Computed values

[rev-vdW-DF2] reaction Ni(EtCp)2* → Ni(EtCp)* + (EtCp)* on Al-terminated NiAl(100) (remark: this method puts whole depositions too far uphill): ΔE_rxn (species adsorbed separately) = -3.60 eV
[optB88-vdW//rev-vdW-DF2] the reaction Al(CH3)2BrCl* → Al(CH3)2Cl* + Br* on Al-terminated D023-ZrAl3(110) (remark: this method puts whole depositions too far uphill): ΔE_rxn (species adsorbed separately) = -0.34 eV
[r2SCAN+rVV10] bare TiN(111), ending in Ti, etch step CCl4(g) → CCl (on 3 Ti) + 3 Cl (each on 3 Ti) (CCl4 breaking its C-Cl bond), 0.93 nm² cell (remark: not checked against measurements; its electronic state is in doubt; r2SCAN+rVV10's magnetism here may be an artefact): reaction energy from the separated reactants to the product = -12.12 eV
[rev-vdW-DF2] reaction H2* → 2 H* on Si-terminated IrSi(011) (axes b < a < c) precovered with 7.6 Si per nm², cell cross-section 1.57 nm^2 (remark: not checked against measurements): ΔE_rxn (species adsorbed separately) = -0.91 eV